Simulation summary

1. amorphous InGaZnO4 quenched at 3 K/ps, O atom (bonded to 1 In and 2 Ga; 3.37 Å from the defect) at interstitial H (charge +1; as a hydroxyl; nearest metals Ga at 2.4 Å, Zn at 2.5 Å, In at 2.9 Å, Zn at 3.0 Å and Ga at 3.3 Å): r2SCAN (remark: such values missed their lab check; a learned potential made the glass) oxygen-17 quadrupolar coupling C_Q -4.13 MHz, η_Q 0.82
2. amorphous In-Ga-Zn-O (In:Ga:Zn = 1:3:6), O atom (bonded to 2 Ga and 1 Zn; 2.86 Å from the defect) at an O vacancy holding one H (charge +1; as H on metal; the missing O was bonded to 1 Ga and 3 Zn; nearest metals Ga at 1.7 Å, Zn at 2.0 Å, Zn at 2.1 Å, Zn at 2.6 Å and Zn at 3.4 Å): LAK on r2SCAN geometries (remark: such values missed their lab check; a learned potential made the glass) oxygen-17 quadrupolar coupling C_Q 3.95 MHz
3. amorphous In-Ga oxide (In:Ga = 1:5), O atom (bonded to 3 Ga; to 4 Ga without the defect; 3.40 Å from the defect) at interstitial H (charge -1; as a hydroxyl; nearest metals Ga at 2.3 Å, Ga at 2.8 Å, Ga at 2.8 Å, Ga at 2.8 Å and Ga at 3.2 Å): r2SCAN (remark: such values missed their lab check; a learned potential made the glass; the structure isn't a minimum in HSE06; metals trap two of the electrons, and in HSE06 such forms are almost never as stable as charge +1) oxygen-17 quadrupolar coupling C_Q 5.25 MHz, η_Q 0.28
4. amorphous ternary oxide containing gallium and zinc in a mole ratio of 5 to 1, O atom (bonded to 3 Ga; 2.58 Å from the defect) at an O vacancy (charge 0; the missing O was bonded to 3 Ga; nearest metals Ga at 1.5 Å, Ga at 1.6 Å, Ga at 2.8 Å, Ga at 3.1 Å and Ga at 3.7 Å): LAK on r2SCAN geometries (remark: such values missed their lab check; a learned potential made the glass) oxygen-17 quadrupolar coupling C_Q 5.18 MHz